Q: What does r2SCAN + spin-orbit coupling give for Au2P2Se6Tl2 (space group C2/m, no. 12) (remark: The undoped crystal's own electrons and holes change the coefficient by 10 μV/K or more up to 10¹⁸ per cm³ at 900 K, and the second set's often at heavier doping and lower temperature too. Those values hang on the gap, and on giving electrons and holes the same relaxation time. r2SCAN usually makes a gap too narrow. HSE06 gives these bands a gap of 1.55 eV)?
A: The 600 K thermoelectric power (TEP) without doping is -492 uV/K and the 900 K thermoelectric power (TEP) without doping is -361 uV/K.